DFT (r2SCAN) gives Al₂GaInP₄ [P4̄m2, No. 115] a volume per atom of 22 Å³/atom. PET-MAD-S 1.6 (machine-learned potential) predicts that Al₂Ga₂PbBaSe₈ [P422, No. 89] has a highest Γ-point phonon frequency of the simulation cell of 400.9 1/cm and a mixing energy relative to PbGaAlSe₄ and BaGaAlSe₄ in the P4/nbm structure of 4.411 meV per atom. TASK gives SnPbTe₂ [R3m, No. 160] (uniaxial [11̄00] strain of -2.4%) a calculated minimum vertical band gap of 1.573 eV. PET-MAD-S 1.6+D3(BJ) (machine-learned potential) gives Zn₄CdS₄Te [R3m, No. 160] a lowest zone-centre optic mode frequency (negative when imaginary) of 33.48 1/cm, an average lattice thermal conductivity at 300 K of 8.154 W/(m·K), a lattice contribution to the thermal conductivity normal to the c axis at 300 K of 9.603 W/(m·K), a lattice thermal conductivity parallel to c (300 K) of 5.258 W/(m·K) and a κl,avg (300 K, no isotope scattering) of 8.482 W/(m·K).